1. AgInO6Si2 (C2/c, #15): HSE06 hybrid DFT net magnetic moment 0.00 μB/atom
2. MgPt2Al2 (P-3m1): r2SCAN meta-GGA formation energy -0.97 eV/atom